Computed values

Formula & Space group & System & Theory & Remark & Result \\
\hline
monoclinic ZrO2 & P21/c & Cr on Zr's site, charge +1, spin 1/2, about C1 symmetry, nucleus: Cr with 6 O at 1.62 to 2.28 Å, part of the defect and with the most spin & DFT-HSE06 & - & atomic spin population (Voronoi partitioning) 1.188 electrons; integrated s spin density inside the atomic PAW sphere 0.008 electrons; p-orbital spin population in the atom's PAW sphere 0.013 electrons; d-projected spin magnetization within the atom's PAW sphere 1.174 electrons \\
beta-Ga2O3 & - & complex formed by a vacancy on the gallium sublattice and gallium-site titanium, charge +1, spin 1/2, on the Ga site with 4 O at a mean 1.84 Å and the Ga site with 4 O at a mean 1.84 Å, about C2 symmetry, nucleus: Ti with 6 O at 1.86 to 2.05 Å, part of the defect, 3.67 Å from the atom with the most spin & PBEsol on HSE06 geometries & the ground state is unsure; may be spin-contaminated & atomic spin population (Voronoi partitioning) 0.017 electrons \\
C-type Y2O3 & - & yttrium-site iron, charge 0, spin 5/2, on the Y site with 6 O at a mean 2.28 Å, about S6 symmetry, nucleus: Y with 6 O at 2.25 to 2.32 Å, 3.44 Å from the atom with the most spin, mean of 6 alike & PBEsol on HSE06 geometries & - & atomic spin population (Voronoi partitioning) 0.004 electrons \\
hexagonal GeO2 & - & complex formed by oxygen-site fluorine and oxygen-site fluorine, charge -1, spin 1/2, about C1 symmetry, nucleus: F with 1 Ge at 1.73 Å, part of the defect, 2.58 Å from the atom with the most spin & PBEsol on HSE06 geometries & this charge is never the stable one & atomic spin population (Voronoi partitioning) 0.040 electrons \\
sapphire (Al2O3) & - & complex formed by aluminum-site zinc and aluminum-site zinc, charge 0, spin 1, about Ci symmetry, nucleus: Zn with 6 O at 1.91 to 2.16 Å, part of the defect, 1.98 Å from the atom with the most spin, mean of 2 alike & DD-PBE0 on HSE06 geometries & HSE06, which gave the structure, may spread the hole too far & atomic spin population (Voronoi partitioning) 0.050 electrons \\
diamond-cubic Ge & - & complex formed by a lattice vacancy and substitutional antimony, at the measured lattice, charge 0, spin 1/2, about Cs symmetry, nucleus: Ge with 4 Ge at 2.45 to 2.47 Å, 2.47 Å from the atom with the most spin & DFT-HSE06 & - & atomic spin population (Voronoi partitioning) 0.045 electrons; integrated s spin density inside the atomic PAW sphere 0.002 electrons; p-orbital spin population in the atom's PAW sphere 0.017 electrons; d-projected spin magnetization within the atom's PAW sphere 0.003 electrons \\
4H-SiC & P63mc & Mg on Si's site next to O on C's site, 4H polytype, charge +1, spin 1/2, on the hexagonal site of C and the quasi-cubic site of Si, about C1 symmetry, nucleus: Si with 4 C at 1.85 to 1.89 Å, 1.85 Å from the atom with the most spin, the lower in isotropic coupling's size of 2 such & PBEsol on HSE06 geometries & - & atomic spin population (Voronoi partitioning) 0.005 electrons \\
HfZrO4 & Pc, no. 7 & complex formed by hafnium-site tantalum and hafnium-site strontium, polar orthorhombic phase, Hf and Zr in alternate (001) planes, charge -2, spin 1/2, about C1 symmetry, nucleus: Ta with 7 O at 2.02 to 2.33 Å, part of the defect and with the most spin & PBEsol on HSE06 geometries & - & atomic spin population (Voronoi partitioning) 0.536 electrons \\
A-type La2O3 & - & complex formed by oxygen-site nitrogen and oxygen-site nitrogen, charge +3, spin 1/2, on the O site with 4 La at a mean 2.39 Å and the O site with 4 La at a mean 2.39 Å, about Ci symmetry, nucleus: La with 6 O at 2.34 to 2.71 Å and 1 N at 2.98 Å, 2.98 Å from the atom with the most spin, mean of 2 alike & r²SCAN on HSE06 geometries & - & atomic spin population (Voronoi partitioning) 0.001 electrons \\
diamond (C) & - & complex formed by substitutional sulfur and substitutional beryllium, charge -1, spin 1/2, about Cs symmetry, nucleus: C with 4 C at 1.53 to 1.56 Å, 2.48 Å from the atom with the most spin, mean of 2 alike & r²SCAN on HSE06 geometries & - & atomic spin population (Voronoi partitioning) 0.022 electrons \\
monoclinic HfO2 & P21/c & C on O's site next to Ti on Hf's site, charge -1, spin 1/2, on the O site with 4 Hf at a mean 2.20 Å, about C1 symmetry, nucleus: Hf with 6 O at 2.03 to 2.28 Å and 1 C at 2.25 Å, 2.25 Å from the atom with the most spin & DD-PBE0 on HSE06 geometries & this charge is never the stable one & atomic spin population (Voronoi partitioning) 0.024 electrons \\
zinc-blende SiGe & F-43m & Sn on Ge's site next to a vacancy of Si, an ordered alloy, charge 0, spin 1, about C3v symmetry, nucleus: Ge with 4 Si at 2.40 to 2.44 Å, 4.04 Å from the atom with the most spin, mean of 3 alike & DFT-HSE06 & the ground state is unsure; probably depends on the cell's size & atomic spin population (Voronoi partitioning) 0.020 electrons; integrated s spin density inside the atomic PAW sphere 0.002 electrons; p-orbital spin population in the atom's PAW sphere 0.012 electrons; d-projected spin magnetization within the atom's PAW sphere 0.001 electrons \\
zircon-type HfSiO4 & - & complex formed by silicon-site phosphorus and silicon-site aluminum, charge +1, spin 1/2, about Cs symmetry, nucleus: P with 4 O at 1.54 Å, part of the defect, 5.23 Å from the atom with the most spin & PBEsol on HSE06 geometries & - & atomic spin population (Voronoi partitioning) 0.000 electrons \\
rutile SnO2 & P42/mnm & Tc on Sn's site, charge 0, spin 3/2, about D2h symmetry, nucleus: Sn with 6 O at 2.06 to 2.07 Å, 3.19 Å from the atom with the most spin, mean of 2 alike & DFT-HSE06 & - & atomic spin population (Voronoi partitioning) 0.011 electrons; integrated s spin density inside the atomic PAW sphere 0.011 electrons; p-orbital spin population in the atom's PAW sphere 0.005 electrons; d-projected spin magnetization within the atom's PAW sphere 0.001 electrons; f-orbital spin population in the atom's PAW sphere 0.001 electrons \\
rutile (TiO2) & - & titanium-site rhodium, charge +1, spin 1, about Cs symmetry, nucleus: Ti with 6 O at 1.82 to 2.16 Å, 3.66 Å from the atom with the most spin, mean of 2 alike & DD-PBE0 on HSE06 geometries & - & atomic spin population (Voronoi partitioning) -0.003 electrons \\
zinc-blende GaP & - & complex formed by gallium-site magnesium and gallium-site magnesium, charge -1, spin 1/2, about C2v symmetry, nucleus: Ga with 4 P at 2.33 to 2.37 Å, 4.47 Å from the atom with the most spin, mean of 4 alike & PBEsol on HSE06 geometries & probably depends on the cell's size & atomic spin population (Voronoi partitioning) 0.001 electrons \\
α-quartz SiO2 & P3221, no. 154 & complex formed by silicon-site magnesium and silicon-site hafnium, charge -1, spin 1/2, about C1 symmetry, nucleus: Si with 4 O at 1.58 to 1.64 Å, 3.32 Å from the atom with the most spin & DD-PBE0 on HSE06 geometries & HSE06, which gave the structure, may spread the hole too far & atomic spin population (Voronoi partitioning) 0.000 electrons \\
diamond cubic Si & Fd-3m, no. 227 & complex formed by substitutional indium and substitutional carbon, charge 0, spin 1/2, about Cs symmetry, nucleus: Si with 4 Si at 2.34 to 2.36 Å, 2.34 Å from the atom with the most spin, mean of 2 alike & PBEsol on HSE06 geometries & the cell is far too small for this state & atomic spin population (Voronoi partitioning) 0.021 electrons \\
cubic GaAs & - & complex formed by a vacancy on the gallium sublattice and arsenic-site tellurium, charge 0, spin 1, about C3v symmetry, nucleus: Ga with 4 As at 2.44 to 2.47 Å, 2.44 Å from the atom with the most spin, mean of 3 alike & r²SCAN on HSE06 geometries & the ground state is unsure; probably depends on the cell's size & atomic spin population (Voronoi partitioning) 0.006 electrons \\
beta-Si3N4 & P63/m, no. 176 & silicon-site rhenium, charge 0, spin 1/2, about Cs symmetry, nucleus: Si with 4 N at 1.72 to 1.74 Å, 3.31 Å from the atom with the most spin, mean of 2 alike & r²SCAN on HSE06 geometries & - & atomic spin population (Voronoi partitioning) 0.008 electrons \\
wurtzite AlN & P63mc & Si on Al's site next to Ti on Al's site, charge -1, spin 3/2, about C1 symmetry, nucleus: Si with 4 N at 1.68 to 1.79 Å, part of the defect, 3.21 Å from the atom with the most spin & DD-PBE0 on HSE06 geometries & - & atomic spin population (Voronoi partitioning) 0.032 electrons \\
wurtzite GaN & - & complex formed by a vacancy on the nitrogen sublattice and gallium-site indium, charge +2, spin 1/2, about Cs symmetry, nucleus: Ga with 4 N at 1.94 to 1.95 Å, 3.29 Å from the atom with the most spin, mean of 2 alike & PBEsol on HSE06 geometries & - & atomic spin population (Voronoi partitioning) 0.004 electrons \\